rev-vdW-DF2 predicts that the reaction Mo(C6H6)2* → Mo(C6H6)* + C6H6* on Mo(110) precovered with 4.6 NH per nm² (1.75 nm² cell) (remark: this method missed its lab check on clean surfaces' barriers; any barrier to entering the layer is left out; the saddle is mainly another motion than the bond's breaking) has a transition-state energy relative to the gas-phase reactant of -0.28 eV.
rev-vdW-DF2 gives (CH3)3CNH2* decomposition to CH3C(CH2)(CH3)NH2* + H* over Ru(0001) in the presence of coadsorbed ethylcyclopentadienyl (EtCp) at 1.9 nm⁻² (supercell area of 1.59 nm²) (remark: this method missed its lab check on clean surfaces' barriers; any barrier to entering the layer is left out) a transition-state energy relative to the gas-phase reactant of -0.37 eV.
RPBE//rev-vdW-DF2 gives CH3NCH2* → CH2NCH2* + H* on the Si-terminated tetragonal WSi2(112) surface a transition-state energy relative to the gas-phase reactant of -0.26 eV.
RPBE//rev-vdW-DF2 gives the reaction Rh(acac)3* → Rh(acac)2* + acac* on Si-terminated MnP-type RhSi(011) (axes b < a < c) precovered with 2.5 N(CH3)2 per nm² (1.58 nm² cell, acac: acetylacetonate) (remark: a lower path may have been missed; any barrier to entering the layer is left out) a transition-state energy relative to the gas-phase reactant of 3.89 eV.
rev-vdW-DF2 predicts that the decomposition of surface-bound CH3CH2OH to surface-bound CH3CHOH and H on Ir(111) with 11.6 coadsorbed F atoms per nm² (supercell area of 1.03 nm²) (remark: this method missed its lab check on clean surfaces' barriers; any barrier to entering the layer is left out) has a transition-state energy relative to the gas-phase reactant of -1.44 eV.
rev-vdW-DF2 predicts that the reaction Cu(acac)2* → Cu(acac)* + acac* on Al-terminated θ-CuAl2(001) precovered with 15.9 Al per nm² (1.83 nm² cell, acac: acetylacetonate) (remark: this method missed its lab check on clean surfaces' barriers; the saddle is mainly another motion than the bond's breaking) has a transition-state energy relative to the gas-phase reactant of -4.29 eV.
RPBE//rev-vdW-DF2 gives the MoSi2(112) surface reaction MoF6* → MoF5* + F* (tetragonal structure, Si-terminated slab, 16.9 at./nm² of preadsorbed Si) (supercell area of 1.24 nm²) (remark: the layer has a lower arrangement that the search missed; the surface itself rearranges; counts from the reactant's rearranged layer; only an estimate, as no saddle converged; further bonds break past the saddle; the top lies below the separated reactants or products) a transition-state energy relative to the gas-phase reactant of -1.91 eV.
RPBE//rev-vdW-DF2 gives the reaction Ni(CH2CHCH2)(Cp)* → Ni(Cp)* + CH2CHCH2* on Al/Ni-terminated NiAl(110) precovered with 2.1 CH2CHCH2 per nm² (supercell area of 0.94 nm²) (remark: DFT didn't follow the whole path) a transition-state energy relative to the gas-phase reactant of 1.86 eV.
RPBE//rev-vdW-DF2 predicts that the elementary step SiHCl3* → SiCl3* + H* on the Ru/Si-terminated (110) surface of RuSi in the CsCl structure type (remark: the path may rise further; it probably has a faster way to split; only an estimate, as no saddle converged; the top lies below the separated reactants or products) has a transition-state energy relative to the gas-phase reactant of 0.37 eV.
optB88-vdW//rev-vdW-DF2 gives the reaction SiH3CH3* → CH3* + SiH3* on Si-terminated TaSi2(10-12) (remark: the same calculation in rev-vdW-DF2 missed its lab check; only an estimate, as no saddle converged; a reactant or product has no intact minimum; further bonds break past the saddle) a transition-state energy relative to the gas-phase reactant of 0.51 eV.
r2SCAN+rVV10//rev-vdW-DF2 gives the reaction Si3H8* → SiH3SiH2SiH2* + H* on Si-terminated ZrSi2(021) (axes c < a < b) (remark: the same calculation in rev-vdW-DF2 missed its lab check) a transition-state energy relative to the gas-phase reactant of -0.61 eV.
RPBE//rev-vdW-DF2 predicts that the reaction AlClI2* → AlClI* + I* on Al/Co-terminated CoAl(110) has a transition-state energy relative to the gas-phase reactant of -2.00 eV.
RPBE//rev-vdW-DF2 gives the reaction Ti(N(CH3)2)3(Cp)* → Ti(N(CH3)2)3* + (Cp)* on Al-terminated Al3Ti(110) (remark: the barrier may be too low, as DFT didn't follow the whole path; DFT didn't follow the whole path) a transition-state energy relative to the gas-phase reactant of 1.79 eV.
optB88-vdW//rev-vdW-DF2 gives the dissociation of adsorbed SiI4 into adsorbed SiI3 and I on the Co/Si-terminated CoSi(100) surface (remark: the same calculation in rev-vdW-DF2 missed its lab check; further bonds break past the saddle) a transition-state energy relative to the gas-phase reactant of -3.44 eV.
RPBE//rev-vdW-DF2 predicts that the reaction Rh(acac)3* → Rh(CH3C(O)CC(CH3)O)(acac)2* + H* on Al/Rh-terminated RhAl(110) (acac: acetylacetonate) has a transition-state energy relative to the gas-phase reactant of 2.49 eV.
RPBE//rev-vdW-DF2 predicts that the elementary step PF3* → PF2* + F* on the Si-terminated (011) surface of PtSi (axes b < a < c) has a transition-state energy relative to the gas-phase reactant of 0.84 eV.
rev-vdW-DF2 gives the reaction SiCl3N(C(CH3)(NCH(CH3)2))(CH(CH3)2)* → SiCl2N(C(CH3)(NCH(CH3)2))(CH(CH3)2)* + Cl* on Si-terminated NiSi2(111) (remark: this method missed its lab check; the saddle is mainly another motion than the bond's breaking) a transition-state energy relative to the gas-phase reactant of 0.32 eV.
rev-vdW-DF2 gives SiH3OC(CH3)(CHC(CH3)(O))(a) → SiH2OC(CH3)(CHC(CH3)(O))(a) + H(a) on copper(111) (remark: this method missed its lab check; it probably has a faster way to split) a transition-state energy relative to the gas-phase reactant of -0.68 eV.
r2SCAN+rVV10//rev-vdW-DF2 gives the dissociation of adsorbed AlH(CH3)2 into adsorbed AlH(CH3) and CH3 on mixed Al/Sc-terminated Al3Sc(111) precovered with 16.4 aluminum atoms per nm² (supercell area of 1.16 nm²) (remark: the same calculation in rev-vdW-DF2 missed its lab check on clean surfaces' barriers; the surface itself rearranges; counts from the reactant's rearranged layer) a transition-state energy relative to the gas-phase reactant of -1.21 eV and a difference in gas-referenced transition-state energy between the covered and clean surfaces (covered − clean) of 0.07 eV.
RPBE//rev-vdW-DF2 gives MoCl5(a) → MoCl4(a) + Cl(a) on Si-terminated Mo3Si(110) predosed to a coverage of 5.2 I atoms/nm² (supercell area of 1.35 nm²) (remark: any barrier to entering the layer is left out) a transition-state energy relative to the gas-phase reactant of 0.06 eV.
RPBE//rev-vdW-DF2 predicts that the formation of EtCp_ads and H_ads from EtCpH_ads on the Co(0001) slab (EtCpH: 1-ethylcyclopentadiene) has a transition-state energy relative to the gas-phase reactant of 0.42 eV.
rev-vdW-DF2 gives the reaction Al(hfac)(CH3)2* → Al(CH3)2* + hfac* on Rh(111) (hfac: hexafluoroacetylacetonate) (remark: this method missed its lab check; DFT didn't follow the whole path) a transition-state energy relative to the gas-phase reactant of -1.55 eV.